We ran rVV10 on ZnPSe2S (space group No. 2) and found that its lowest optical phonon at the zone centre (negative if imaginary) is 30.68 cm⁻¹. We ran PBEsol on LiBaScSb2 (space group No. 119) and found that its formation energy is -0.93 eV per atom. We ran PET-MAD-S 1.6 (machine-learned potential) on In2AlN3 (space group No. 156) (-1% biaxial strain in the (0001) plane) and found that its energy relative to the unstrained cell is 2.818 meV/atom and its mean in-plane stress, positive in tension is -3.319 GPa. When NaBiSe2 (space group No. 166) is calculated with LC-ωPBE, the computed smallest direct gap is 6.093 eV. We ran PBEsol on W3Se4Te2 (space group No. 164) (remark: doubtful: it includes the strain energy of another functional's geometry) and found that its formation energy is -0.13 eV per atom. When YZnSn2 (space group No. 129) (+1% biaxial strain in the (001) plane, other dimensions held) is calculated with HSE06, the lowest optical phonon at the zone centre (negative if imaginary) is 57.55 cm⁻¹. When ScRh3 (space group Pm-3m) (on the lattice of TaRh3) is calculated with BEEF-vdW (remark: without LO-TO splitting), the highest zone-center phonon is 246 cm⁻¹. When BaMgO2 (space group No. 129) is calculated with r2SCAN (remark: without LO-TO splitting), the highest zone-center phonon is 550 cm⁻¹.